Simulation summary

Crystal & Space group & Case & Functional & Remark & Result \\
\hline
Bi$_3$Au$_5$ReSb$_3$As$_6$(10$\bar{1}$1) & P$\bar{3}$ & - & DFT-r2SCAN & perhaps lowered by a distortion & surface energy 0.40 J/m2 \\
TiZrSr$_2$N$_4$ & P4/nmm & - & DFT-HSE06 & - & theoretical band gap 2.11 eV \\
Ta2GeC & P63/mmc & (10-10) surface & DFT-r2SCAN & - & work function 4.03 eV \\
CuLi$_3$Rb$_4$Se$_2$S$_2$ & P$\bar{4}$m2 & - & DFT-HSE06 & - & theoretical band gap 2.82 eV \\
Pt$_4$Ru & R$\bar{3}$m & - & DFT-r2SCAN & - & density 19.59 g/cm³; energy above competing phases 11 meV/atom; cohesive energy 5.81 eV/atom; states at Fermi level 1.55 per eV per atom \\
GaAu$_2$Sc & Amm2 & - & DFT-r2SCAN & - & energy of formation -0.56 eV/atom \\
Nb$_7$SnS$_{16}$ & Pmma & - & r²SCAN+rVV10 & - & theoretical band gap 0.00 eV \\
Mg2MnNi2Cu & Cmcm & - & DFT-r2SCAN & - & volume 13.9 Å³/atom \\
IrGa$_2$Cu$_3$O$_6$ & P6$_3$/mcm & - & DFT-r2SCAN & - & volume 11.3 Å³/atom \\
NiCs$_2$Sb$_2$ & Cmcm & - & DFT-r2SCAN & - & density 4.96 g/cm³; energy above competing phases 26 meV/atom; cohesive energy 2.69 eV/atom \\
Rh$_4$GeB(102) & Pnma & - & DFT-r2SCAN & - & work function 4.86 eV \\
AlRh$_2$Si$_2$ & P$\bar{3}$m1 & - & DFT-r2SCAN & - & bulk modulus 180 GPa \\